Calculated properties

reduced-density amorphous InGaZnO$_4$ (ρ = 5.53 g cm⁻³), Ga atom (bonded to 4 O; 3.01 Å from the defect) at interstitial H (charge -1; as a hydroxyl; nearest metals Zn at 2.5 Å, Ga at 2.6 Å, In at 2.7 Å, Zn at 2.8 Å and Ga at 3.0 Å); HSE06 on r2SCAN geometries (remark: such values missed their lab check; a learned potential made the glass; the structure isn't a minimum in HSE06; metals trap two of the electrons, and in HSE06 such forms are almost never as stable as charge +1; includes a lasting rearrangement of the glass; the sign means little, as η is near 1); quadrupole interaction constant C_Q of the ⁷¹Ga nucleus -16.6 MHz